Calculated properties

gas-phase abstraction Ru(PhEt)(chd) + F → Ru(cyclo[C(CHCH3)CHCHCHCHCH])(chd) + HF, PhEt: ethylbenzene, chd: 1,3-cyclohexadiene by PW6B95-D3(BJ)//ωB97X-D3(BJ) (remark: the same calculation in ωB97M-V missed its lab check on activation energies) → enthalpy of activation at 298 K (doublet pathway, from separated reactants) -179.1 kJ mol⁻¹
the gas-phase addition Mo((CH3)3CN)2Cl2 + SiH2Cl2 → Mo(SiH2ClNC(CH3)3)((CH3)3CN)Cl3 by ωB97M-V//ωB97X-D3(BJ) (remark: not checked against measurements; part of the path wasn't followed, so the barrier may be higher) → activation enthalpy ΔH‡ at 298 K for the singlet pathway from isolated reactants 60.4 kJ mol⁻¹
bimolecular gas-phase exchange SiHF3 + AlH3 → SiH2F2 + AlH2F by r2SCAN-D4//ωB97X-D3(BJ) (remark: not checked against measurements) → activation enthalpy ΔH‡ at 298 K for the singlet pathway from isolated reactants -11.7 kJ mol⁻¹
SiH(CH3)2(OH) + H2O → SiH(CH3)(OH)2 + CH4 (gas-phase protonolysis) by PW6B95-D3(BJ)//ωB97X-D3(BJ) (remark: the same calculation in ωB97M-V missed its lab check on activation energies) → activation enthalpy ΔH‡ at 298 K for the singlet pathway from isolated reactants 161.2 kJ mol⁻¹
protonolysis reaction Ga(CH3)3 + CH3CH(CH3)OH → Ga(CH3CH(CH3)O)(CH3)2 + CH4 in the gas phase by r2SCAN-D4//ωB97X-D3(BJ) (remark: the same calculation in ωB97M-V missed its lab check on activation energies) → activation enthalpy ΔH‡ at 298 K for the singlet pathway from isolated reactants 9.9 kJ mol⁻¹
bimolecular gas-phase exchange SiHBr3 + SiH4 → SiH2Br2 + SiH3Br by CCSD(T)//ωB97X-D3(BJ) (remark: not checked against measurements; its basis overbinds saddles with such heavy atoms, so the barrier is probably too low) → activation enthalpy ΔH‡ at 298 K for the singlet pathway from isolated reactants 192.1 kJ mol⁻¹
gas-phase reaction of PtCl2(CO)2 with HF giving the oxidative-addition product PtHCl2F(CO)2 by PBE0-D3(BJ)//ωB97X-D3(BJ) (remark: the same calculation in ωB97M-V missed its lab check on activation energies; a far lower saddle may exist) → activation enthalpy ΔH‡ at 298 K for the singlet pathway from isolated reactants 295.9 kJ mol⁻¹
the gas-phase protolysis Ti(N(CH3)2)4 + H2O2 → Ti(N(CH3)2)3(OOH) + HN(CH3)2 by r2SCAN-D4//ωB97X-D3(BJ) (remark: the same calculation in ωB97M-V missed its lab check on activation energies; part of the path wasn't followed, so the barrier may be higher) → activation enthalpy ΔH‡ at 298 K for the singlet pathway from isolated reactants -37.1 kJ mol⁻¹
the gas-phase protolysis Sn(CH3)2Cl2 + HCl → Sn(CH3)Cl3 + CH4 by r2SCAN-D4//ωB97X-D3(BJ) (remark: the same calculation in ωB97M-V missed its lab check on activation energies) → activation enthalpy ΔH‡ at 298 K for the singlet pathway from isolated reactants 92.1 kJ mol⁻¹
the gas-phase abstraction Ti(CH3)Cl3 + H → Ti(CH2)Cl3 + H2 by CCSD(T)//ωB97X-D3(BJ) (remark: the same calculation in ωB97M-V missed its lab check on activation energies; its basis overbinds saddles with such heavy atoms, so the barrier is probably too low) → enthalpy of activation at 298 K (doublet pathway, from separated reactants) 30.2 kJ mol⁻¹
gas-phase reaction Hf(CH3O)(MeCp)2(CH3) + cyclo[CH2SiH2CH2SiH2] → Hf(CH2SiH2CH2SiH2(cyclo[CHCHCHCHC(CH3)]))(CH3O)(MeCp)(CH3), second reactant: a molecular model of a carbosilane ring of two Si; surface modeled: a low-k organosilicate by r2SCAN-D4//ωB97X-D3(BJ) (remark: not checked against measurements; another of the model's groups binds in the highest saddle, which may lie too low) → activation enthalpy ΔH‡ at 298 K for the singlet pathway from isolated reactants 192.5 kJ mol⁻¹
GeH4 + H2O2 → GeH3OOH + H2 (gas-phase protonolysis) by ωB97M-V//ωB97X-D3(BJ) (remark: this method missed its lab check on activation energies) → activation enthalpy ΔH‡ at 298 K for the singlet pathway from isolated reactants 176.2 kJ mol⁻¹
Sn(CH3)(NH2)3 + NH3 → Sn(NH2)4 + CH4 (gas-phase protonolysis) by PW6B95-D3(BJ)//ωB97X-D3(BJ) (remark: the same calculation in ωB97M-V missed its lab check on activation energies) → activation enthalpy ΔH‡ at 298 K for the singlet pathway from isolated reactants 151.3 kJ mol⁻¹
BCl3 + CH3C(O)OH → BCl2OC(CH3)(O) + HCl (gas-phase protonolysis) by PBE0-D3(BJ)//ωB97X-D3(BJ) (remark: the same calculation in ωB97M-V missed its lab check on activation energies; the saddle lies below the separated products) → activation enthalpy ΔH‡ at 298 K for the singlet pathway from isolated reactants -25.2 kJ mol⁻¹
gas-phase reaction MoCl5 + SiH3OH → Mo(OSiH3)Cl4 + HCl, second reactant: a molecular model of a lone silanol, in its smallest model; surface modeled: silica by PBE0-D3(BJ)//ωB97X-D3(BJ) (remark: not checked against measurements) → enthalpy of activation at 298 K (doublet pathway, from separated reactants) 1.9 kJ mol⁻¹
gas-phase protolysis MoCp2Cl2 + HCOOH → Mo(HCOO)CpCl2 + CpH by PW6B95-D3(BJ)//ωB97X-D3(BJ) (remark: the same calculation in ωB97M-V missed its lab check on activation energies) → activation enthalpy ΔH‡ at 298 K for the singlet pathway from isolated reactants 141.3 kJ mol⁻¹